Calculated properties

## interstitial O in amorphous Ga-Zn oxide (Ga:Zn = 5:1), at a site where it rests at charge 0 as a peroxide ion, with O bonded to Ga at 1.98 Å, Zn at 2.02 Å, and O bonded to Ga at 1.89 Å, Zn at 2.06 Å
DD-PBE0 results
remark: a learned potential made the glass; not checked against measurements, and a related check on crystals missed; a single hole may be bound too weakly; one site in one model; includes a lasting rearrangement of the glass
charge-state transition level (-/0) under the CBM: 1.66 eV
charge-state transition level (-/0) referenced to the VBM: 3.05 eV

## ferroelectric LiNbO3 (space group R3c), Ce on Li's site
DD-RSH-CAM results
remark: less sure for a partly filled d or f shell; not checked against measurements
charge-state transition level (+/2+) under the CBM: 1.08 eV

## in-plane C_S–C_S neighbour pair in unsupported monolayer 2H-MoS₂
r2SCAN+rVV10 results
remark: such values missed their lab check
charge-state transition level (2-/-) under the CBM: -0.52 eV

## oxygen interstitial defect in a-In-Ga-O, In/Ga = 2/1, site where the defect resides as a peroxide in charge state 0, first O coordinated by In (2.18, 2.23, 2.26 Å), second O by In (2.17, 2.43, 2.56 Å)
DD-PBE0 results
remark: a learned potential made the glass; not checked against measurements, and a related check on crystals missed; one site in one model
charge-state transition level (2-/0) under the CBM: 1.34 eV
charge-state transition level (2-/0) referenced to the VBM: 2.00 eV

## hydrogen interstitial defect in a-In-Sc-O, In/Sc = 5/1, mean of the values at the individual sites
HSE results
remark: a learned potential made the glass; not checked against measurements; the RPA puts such levels lower in energy; some of its traps are shallow in r2SCAN, and may ionise in a larger cell
charge-state transition level (-/+) under the CBM: -0.78 eV
+1/-1 defect level depth below the conduction band edge (positive = below EC), after any hop to a lower-energy site in each charge state: -0.80 eV

## interstitial O in amorphous In-Ga oxide (In:Ga = 1:5), at a site where it rests at charge 0 as a peroxide ion, with O bonded to Ga at 1.86 Å, Ga at 2.35 Å, and O bonded to Ga at 2.04 Å, Ga at 2.19 Å, In at 2.32 Å
HSE results
remark: a learned potential made the glass; not checked against measurements, and a related check on crystals missed; a single hole may be bound too weakly; one site in one model; includes a lasting rearrangement of the glass
charge-state transition level (-/0) under the CBM: 0.92 eV
charge-state transition level (2-/-) under the CBM: 1.81 eV
charge-state transition level (-/0) referenced to the VBM: 2.34 eV
charge-state transition level (2-/-) referenced to the VBM: 1.45 eV

## substitutional F on the O site in amorphous In-Zn-O (In:Zn = 1:3), mean of the values at the individual sites
HISS results
remark: a learned potential made the glass; not checked against measurements; some sites trap no further electrons; some of its traps are shallow in r2SCAN, and may ionise in a larger cell
charge-state transition level (-/+) under the CBM: -1.11 eV

## WO3 (space group P21/c), interstitial Al
HSE results
remark: a lower state may be missing; a less sure level; may be too deep; the host's gap is unsure; this method missed its lab check
charge-state transition level (2+/3+) under the CBM: 0.19 eV

## hydrogen interstitial defect in a-In-W-O, In/W = 5/1, realization no. 2 of the 165-atom cell
HISS results
remark: a learned potential made the glass; not checked against measurements
(+1/-1) transition level below the conduction band minimum (most stable site for each charge state, hydride only for charge -1): -0.36 eV
trap depth below EC of the (+1/-1) level, with the energetically preferred site taken for each charge: -0.04 eV

## hydrogen interstitial defect in a-In-W-O, In/W = 14/1, realization no. 3 of the 156-atom cell
DD-PBE0 results
remark: a learned potential made the glass; not checked against measurements
(+1/-1) transition level below the conduction band minimum (most stable site for each charge state, hydride only for charge -1): -0.99 eV
trap depth below EC of the (+1/-1) level, with the energetically preferred site taken for each charge: -0.71 eV

## oxygen interstitial defect in a-Ga-Zn-O, Ga/Zn = 1/1, at a site where it rests at charge 0 as a peroxide ion, with O bonded to Zn at 1.96 Å, Zn at 2.07 Å, and O bonded to Zn at 2.03 Å, Zn at 2.16 Å, Zn at 2.19 Å, Zn at 2.42 Å
DD-PBE0 results
remark: a learned potential made the glass; not checked against measurements, and a related check on crystals missed; one site in one model; may include the glass's own relaxation
charge-state transition level (2-/0) under the CBM: 2.08 eV
charge-state transition level (2-/0) referenced to the VBM: 1.96 eV

## O vacancy capturing one H in amorphous In-Sn-O (In:Sn = 1:1), mean of the values at the individual sites
HSE results
remark: a learned potential made the glass; not checked against measurements; the RPA puts such levels lower in energy; some of its traps are shallow in r2SCAN, and may ionise in a larger cell; leaves out sites that trap nothing; at some sites another trap is over 1 eV lower
charge-state transition level (-/+) under the CBM: -0.85 eV
+1/-1 defect level depth below the conduction band edge (positive = below EC), after any hop to a lower-energy site in each charge state: -1.24 eV

## substitutional N on the O site in amorphous Ga-Zn-O (Ga:Zn = 2:1), O site, original bond lengths Ga–O 1.94 Å, Zn–O 1.97 Å, Zn–O 1.98 Å, Ga–O 2.13 Å
HSE results
remark: a learned potential made the glass; not checked against measurements, and a related check on crystals missed; a single hole may be bound too weakly; one site in one model; includes a lasting rearrangement of the glass
charge-state transition level (0/+) under the CBM: 1.27 eV
charge-state transition level (0/+) referenced to the VBM: 1.82 eV

## oxygen interstitial defect in amorphous In-Ga-Zn oxide of metal composition In:Ga:Zn = 3:2:1, site whose relaxed q = 0 state is a peroxy group, bonds in Å: first O to Ga 1.88 and In 2.26, second O to In 2.10 and 2.24
HISS results
remark: a learned potential made the glass; not checked against measurements, and a related check on crystals missed; one site in one model
charge-state transition level (2-/0) under the CBM: 1.23 eV
charge-state transition level (2-/0) referenced to the VBM: 2.14 eV

## substitutional F at the O site in amorphous InGaZnO₄, in place of an O atom that had two Ga neighbors at 1.89 and 1.89 Å and one In neighbor at 2.20 Å
HSE06 (relaxed in HSE06) results
remark: a learned potential made the glass; not checked against measurements; one site in one model; one of its charges may have a lower form; includes a lasting rearrangement of the glass
charge-state transition level (-/+) under the CBM: -0.75 eV

## oxygen interstitial defect in amorphous In-Ga-Zn oxide of metal composition In:Ga:Zn = 3:1:2, site whose q = 0 relaxed structure is a peroxide, cation distances 1.93 Å (Zn) and 2.44 Å (In) for one O, 2.27, 2.31 and 2.32 Å (all In) for the other
HSE results
remark: a learned potential made the glass; not checked against measurements, and a related check on crystals missed; the RPA puts such levels lower in energy; one site in one model; includes a lasting rearrangement of the glass
charge-state transition level (2-/0) under the CBM: 1.08 eV

## Pd-for-Mo substitution in a freestanding 2H-phase MoTe₂ monolayer
r2SCAN+rVV10 with spin–orbit coupling results
remark: such values missed their lab check
charge-state transition level (2-/-) under the CBM: -0.33 eV

## interstitial O₂ molecule in amorphous In-Ga-Zn oxide (In:Ga:Zn = 5:1:3), at a site beside a void where it rests at charge 0 as a triplet O2 molecule, with O bonded to Zn at 2.18 Å, Zn at 2.28 Å, and O bonded to In at 2.60 Å
HSE06 (relaxed in HSE06) results
remark: a learned potential made the glass; not checked against measurements, and a related check on crystals missed; one site in one model
charge-state transition level (2-/-) under the CBM: 0.31 eV

## a-SnO₂:H_i, averaged over samples
HSE06 (relaxed in HSE06) results
remark: a learned potential made the glass; not checked against measurements; the RPA puts such levels lower in energy; some of its traps are shallow in r2SCAN, and may ionise in a larger cell
trap depth below EC of the (+1/-1) level, with the energetically preferred site taken for each charge: -0.60 eV

## hydrogen interstitial defect in amorphous In-Ga-Mg oxide of metal composition In:Ga:Mg = 1:1:1, realization no. 1 of the 154-atom cell
DD-PBE0 results
remark: a learned potential made the glass; not checked against measurements; corrected for the glass's own relaxation
(+1/-1) transition level below the conduction band minimum (most stable site for each charge state, hydride only for charge -1): -0.20 eV
trap depth below EC of the (+1/-1) level, with the energetically preferred site taken for each charge: 0.38 eV

## interstitial O₂ molecule in amorphous In-Ga-Zn oxide (In:Ga:Zn = 2:1:3), void-adjacent site where it sits as triplet O₂ in charge state 0, one O not bonded to any metal, the other bonded to Zn at 2.39 Å
HISS results
remark: a learned potential made the glass; not checked against measurements, and a related check on crystals missed; one site in one model; includes a lasting rearrangement of the glass
charge-state transition level (2-/0) under the CBM: 1.24 eV
charge-state transition level (-/0) under the CBM: 1.35 eV
charge-state transition level (2-/-) under the CBM: 1.12 eV

## an O vacancy in amorphous In-Nb oxide (In:Nb = 5:1), mean over sites
HSE06 (relaxed in HSE06) results
remark: a learned potential made the glass; not checked against measurements; the RPA puts such levels lower in energy; single trapped electrons weren't searched, and may be lower in hybrids; at some sites another trap is over 1 eV lower
(+2/0) level depth below EC, both charge states fixed at one site: -0.11 eV

## hydrogen interstitial defect in amorphous In-Mg-Zn oxide of metal composition In:Mg:Zn = 3:1:2, mean of the values at the individual sites
r²SCAN results
remark: a learned potential made the glass; not checked against measurements; the RPA puts such levels lower in energy
E_CBM − ε(+1/-1) (hydride only for q = -1): -1.15 eV

## O-site vacancy in 1:5 Ga:Zn amorphous oxide (cation atomic ratio), realization no. 6 of the 150-atom cell
HSE results
remark: a learned potential made the glass; not checked against measurements; the RPA puts such levels lower in energy
trap depth below EC of the (+2/0) level, with the energetically preferred site taken for each charge: -0.23 eV